4H-SiC [P63mc], Mo on Si's site, on the 2a site with 4 C neighbours at a mean 1.88 Å; DD-RSH-CAM; zero phonon line (electron capture at charge +1) 2.10 eV; relaxation energy (electron capture at charge +1) 0.35 eV; mean phonon energy (electron capture at charge +1) 96 meV; lower bound on the Huang Rhys factor (electron capture at charge +1) 3.6; classical barrier to nonradiative capture (electron capture at charge +1) 2.21 eV; emission peak if radiative (electron capture at charge +1) 1.75 eV
hafnium zirconate [P-1], lithium interstitial, ordered alloy; DFT-HSE06 (remark: a lower state may be missing; the carriers may be the host's own; this method missed its lab check on levels); zero phonon line (hole capture at charge 0) 5.17 eV; relaxation energy (hole capture at charge 0) 0.91 eV; emission peak if radiative (hole capture at charge 0) 4.26 eV; emission width at 300 K (hole capture at charge 0) 0.62 eV